According to PET-MAD-S 1.6 (machine-learned potential), LiCaIn2 in F-43m has a longitudinal wave speed c_L in a polycrystal of 3.008 km s⁻¹, an isotropic aggregate V_S of 0.983 km s⁻¹ and a Debye characteristic temperature from elastic data of 115.8 K.
According to r2SCAN meta-GGA, Ba2HfTiO6 in P4/mmm (under 8 GPa) has a m_e* of 0.68 m_e.
According to DFT-LDA, Ag3SiP7 in P21/m has a heat of formation of -0.08 eV/atom.
According to r2SCAN meta-GGA, TaGe in P63/mmc has a mean atomic volume of 21.8 Å³ per atom.
According to PBE+D3(BJ), AuGaSSe in P3m1 (on the lattice of AuAlSSe) (remark: doubtful) has a Ga-site bond distance averaged over the first neighbor shell of 2.272 Å.
According to PET-OMat-S+D3(BJ) (machine-learned potential), ZrHf2S4Se2 in P3m1 has a softest optical mode frequency at q = 0 (negative if unstable) of 23.00 cm-1.
At the rigid-ion Morse (force field) level, MgZnO2 in Pmn21 (uniaxial strain ε = +1.5% along [001]) shows an energy difference ΔE with respect to the unstrained lattice of 0.618 meV per atom and a σ_uniaxial (tensile > 0) of 1.145 GPa.
At the HSEsol level, Pb2SnSeTe2 in P-3m1 shows a theoretical VBM–CBM gap of 0.66 eV.
According to r2SCAN meta-GGA, WMoSi4 in P2 (remark: doubtful: it includes the strain energy of another functional's geometry) has a heat of formation of -0.33 eV/atom.
According to DFT (PBE), ScInSi2O7 in C2 has an isotropic aggregate V_S of 3.993 km s⁻¹ and a Debye characteristic temperature from elastic data of 579.3 K.
At the r2SCAN meta-GGA level, Ta3VN4O4 in Cm (-1.5% uniaxial strain along [010]) shows a mean atomic volume of 12.9 Å³ per atom.
At the DFT (PBE) level, rhombohedral aluminum fluoride (remark: doubtful) shows a harmonic mean of the directional hole effective masses of 3.284 m_e.